* tetragonal Ba$_{2}$Cr$_{3}$As$_{2}$O$_{2}$ (100) surface [I4/mmm], outermost layer Ba$_{2}$Cr$_{3}$As$_{2}$O$_{2}$, subsurface Ba$_{2}$Cr$_{3}$As$_{2}$O$_{2}$: r²SCAN outer atoms move out from slab middle (Ba) -0.21 Å, outer atoms move out from slab middle (As) 0.03 Å
* SrMg3Ga [P21/m], (100) surface, ending in Mg over Sr: r²SCAN outer atoms move out from slab middle (Mg) -0.24 Å